{"compound": "a-HfO2 (6.7 OH/nm²)", "system": "reaction Hf(NMe2)4 → HfC8H24N4(H)* (in which the surface's O-H bond parts, with what it took from the surface in brackets; Hf(NMe2)4 = tetrakis(dimethylamido)hafnium) at a full inhibitor layer of trimethoxy(phenyl)silane (bound by SiPh(OMe)3 + H* → SiC8H11O2* + CH4O; 2.5 per nm²), less one molecule per cell,, A = 1.19 nm² per cell", "method": "r2SCAN+rVV10", "remark": "one patch of a glass that a learned potential made; the reference layer relaxed to a lower form", "d(N–H) of the reacting pair at the TS [Å]": 1.23, "d(O–H) of the reacting pair at the TS [Å]": 1.29}